Simulation summary

Task: estimate the r2SCAN+rVV10 result for a cubic P2 Pb3 S8(110) slab (P2$_{1}$3) (outermost layer S, subsurface half a plane of Pb$_{2}$S$_{4}$, S, P, S, Pb, Pb and S).
Answer: filled surface-state level above E$_{v}$ 0.21 eV and isotropic surface stress f (tensile positive) -0.1 N/m

Q: What does r2SCAN+U give for a monoclinic F6 Ga2 Mn1(11-1) slab (C2/c) (outermost layer F (out of GaF$_{4}$), subsurface Ga, GaF$_{3}$ (out of GaF$_{4}$) and F)?
A: The filled surface-state level above E$_{v}$ is 0.70 eV, the unoccupied surface-state depth (E$_{c}$ − E$_{ss}$) is 0.12 eV and the isotropic surface stress f (tensile positive) is 0.4 N/m.